Computed values

compound & space group & theory & E − E(R32) [meV atom⁻¹] \\
\hline
orthorhombic Ag3 Cu1 Se2 & Ibam, #72 & r²SCAN & 13.75 \\